According to transition-state theory on optB88-vdW//r²SCAN+rVV10, bis(cyclopentadienyl)dimethylhafnium adsorbed on a full inhibitor layer of trimethoxy(propyl)silane (bound by Si(nPr)(OMe)3 + H* → SiC5H13O2* + CH4O; 2.8 per nm²), less one molecule per cell, on a-SiO<sub>2</sub> with a surface OH coverage of 4.1 per nm² (10 Pa gas pressure, 1.45 nm² cell) (remark: not checked against measurements; one patch of a glass that a learned potential made; the slab has a lower form; with estimated vibrations) has a common logarithm of the fraction of sites occupied by the intact molecule at equilibrium at 250 °C, disregarding reactions of -4.5.